DFT results

With DFT (PBE), we obtain for neutral interstitial Pb in PbSi$_4$C$_5$ in R3m, No. 160 (30 atoms per supercell) a calculated highest occupied to lowest unoccupied eigenvalue gap of 0.000 eV.
With DFT (PBE), we obtain for Al on the Zn site in ZnHgSSe in P3m1, No. 156 (1/9 substitution) a calculated highest occupied to lowest unoccupied eigenvalue gap of 0.000 eV.
With DFT (PBEsol), we obtain for Pb$_3$S$_2$Se in Immm, No. 71 a calculated highest occupied to lowest unoccupied eigenvalue gap of 0.155 eV.
With DFT (LDA), we obtain for neutral antisite Ga on the As sublattice (site 3 of 4) in GaB$_5$As$_6$ in Pmm2, No. 25 (24 atoms per supercell) a calculated highest occupied to lowest unoccupied eigenvalue gap of 0.000 eV.
With DFT (r2SCAN), we obtain for a neutral missing Te atom (site 2 of 4) in trigonal GeSb$_4$Te$_7$ (36 atoms per supercell) a calculated highest occupied to lowest unoccupied eigenvalue gap of 0.036 eV.
With DFT (PBE), we obtain for Si on the As site in CuAu-I InAlAs$_2$ (25% Si-doped) a calculated highest occupied to lowest unoccupied eigenvalue gap of 0.000 eV.
With r2SCAN+rVV10, we obtain for Ge on the P site (site 1 of 3) in Ga$_2$In$_2$P$_3$As in R3m, No. 160 (16.7% Ge-doped) a calculated highest occupied to lowest unoccupied eigenvalue gap of 0.000 eV.
Calculations on As on the O site (next to 3 Ga and 1 In) in Ga$_2$CuInO$_4$ in P-6m2, No. 187 (25% As-doped) with DFT (PBEsol) yield a calculated highest occupied to lowest unoccupied eigenvalue gap of 0.000 eV.
Calculations on a neutral missing Al atom (site 3 of 6) in Al$_3$As$_2$Sb in P3m1, No. 156 (48 atoms per supercell) with PBE+D3(BJ) yield a calculated highest occupied to lowest unoccupied eigenvalue gap of 0.000 eV.
Calculations on a neutral Se vacancy (site 4 of 5) in Hf2Sn2S3Se5 in Pm (24-atom cell) with PBE+D3(BJ) yield a calculated highest occupied to lowest unoccupied eigenvalue gap of 0.000 eV.
With DFT (LDA), we obtain for Sb substituting for Te (next to 4 Cd) in MgCd2Te3 in P3m1 (1 in 12) a calculated highest occupied to lowest unoccupied eigenvalue gap of 0.000 eV.
With rVV10, we obtain for Sb substituting for Te (site 4 of 7) in WMo3SeTe7 in P3m1 (14.3% Sb) a calculated highest occupied to lowest unoccupied eigenvalue gap of 0.000 eV.
With hybrid DFT (HSE06), we obtain for Ni substituting for Li (site 3 of 3) in Li4H8O4Br3Cl in Pm (12.5% Ni) a calculated highest occupied to lowest unoccupied eigenvalue gap of 2.876 eV, a total spin moment m$_s$ of the cell of 1 Bohr magnetons and a max. atomic spin moment m$_s$ of 0.932 Bohr magnetons.
Calculations on a neutral missing Al atom in AlGa$_2$Sb$_3$ in P3m1, No. 156 (24 atoms per supercell) with revPBE yield a calculated highest occupied to lowest unoccupied eigenvalue gap of 0.000 eV.
With PBE+D3(BJ), we obtain for Te substituting for Se (next to 3 Hf) in HfSnSe4 in P-3m1 (1 in 16) a calculated highest occupied to lowest unoccupied eigenvalue gap of 0.139 eV.
With DFT (PBEsol), we obtain for neutral antisite Ga on the In sublattice (next to 2 As and 2 P) in GaIn$_2$PAs$_2$ in P-4m2, No. 115 (24 atoms per supercell) a calculated highest occupied to lowest unoccupied eigenvalue gap of 0.000 eV.